DFT results

Compound & Space group & System & Theory & Remark & Result \\
\hline
ZnAg2Br4 & I-4 & - & r²SCAN & - & calculated Eg^dir 2.444 eV \\
GeAlSbSe & P3m1 & - & TPSSh & - & calculated Eg^dir 1.287 eV \\
Rb4HCl2Br & P2/m & - & HSE06 & - & calculated Eg^dir 4.744 eV \\
ordered CaCu2Se0.5S1.5 & Cm & - & HSE06 & - & calculated Eg^dir 2.178 eV \\
ordered MgSe0.125S0.125Te0.75 & Pm & - & HISS & - & calculated Eg^dir 3.699 eV \\
Pb3SnS4 & R-3m & -1.2% biaxial strain in the (0001) plane & HISS & - & calculated Eg^dir 0.569 eV; strain-induced change in total energy 2.182 meV per atom; average in-plane normal stress (+ tensile, − compressive) -1.140 GPa \\
Sr2CaO3 & P-3m1 & -0.5% biaxial strain in the (0001) plane & GW (G0W0 from HSE06) & - & calculated Eg^dir 5.951 eV \\
AsNO & Cc & - & B1WC & - & calculated Eg^dir 4.673 eV \\
CdK4As2 & R-3m & under 6 GPa pressure & HSE06@PBE & - & calculated Eg^dir 1.854 eV \\
MgBe2SeS2 & Cc & +2.4% uniaxial strain along [001] & r²SCAN & - & calculated Eg^dir 3.560 eV \\
AuCs2Br & R-3m & - & B1WC & - & calculated Eg^dir 4.014 eV \\
Sc4In3N7 & R3m & - & r²SCAN & - & calculated Eg^dir 1.754 eV \\
Ag6AsPS8 & Pm & uniaxial strain ∥ [100]: -1.6% & r²SCAN & - & calculated Eg^dir 1.125 eV \\
Al3Ga3InSb7 & R3m & - & HSEsol & - & calculated Eg^dir 0.574 eV \\
HgPb5Se6 & C2/m & - & LDA & doubtful: the gap is so narrow that the bands may be crossed or inverted & calculated Eg^dir 0.650 eV \\
MgCdZn2S4 & P-42m & +2% biaxial strain in the (001) plane, other dimensions held & DD-r2SCANH & - & calculated Eg^dir 3.623 eV \\